{"compound": "Zr3GaO", "space_group": "Cmcm", "method": "SevenNet-l3i5 (machine-learned potential)", "remark": "doubtful: it relaxed to a cell whose proportions differ from the given one's by over 8%", "formation energy [eV/atom]": -1.30}
{"compound": "Ru4CuAl5", "space_group": "P4/m", "method": "r2SCAN+SOC", "remark": "doubtful: it includes the strain energy of another functional's geometry", "formation energy [eV/atom]": -0.72}
{"compound": "Li3Nb2VCo3Al3", "space_group": "Cc", "method": "PET-OMat-S (machine-learned potential)", "formation energy [eV/atom]": -0.17}
{"compound": "Sc4CSe3", "space_group": "Cmmm", "method": "BLYP", "formation energy [eV/atom]": -1.44}
{"compound": "Si4SeS3", "space_group": "C2", "method": "vdW-DF2", "formation energy [eV/atom]": -0.40}
{"compound": "CaAuIn2", "space_group": "Cmcm", "method": "MACE-MPA-0 (machine-learned potential)", "formation energy [eV/atom]": -0.53}
{"compound": "SrFe2O6", "space_group": "P-31m", "method": "PBEsol", "remark": "not the ground state", "formation energy [eV/atom]": -1.64}
{"compound": "Mg2SeIBr", "space_group": "C2/m", "method": "rVV10", "formation energy [eV/atom]": -1.44}
{"compound": "La2YIn3SeS5", "space_group": "Cm", "method": "r2SCAN", "formation energy [eV/atom]": -1.62}
{"compound": "Mo6C5", "space_group": "C2/m", "method": "HSE06", "remark": "doubtful: it includes the strain energy of another functional's geometry", "formation energy [eV/atom]": 0.05}
{"compound": "Hf2Ta3Nb3C8", "space_group": "C2/m", "method": "HSE06", "formation energy [eV/atom]": -0.82}
{"compound": "Pt3TeSe5", "space_group": "Cm", "method": "vdW-DF-C09", "remark": "doubtful: it includes the strain energy of another functional's geometry", "formation energy [eV/atom]": -0.29}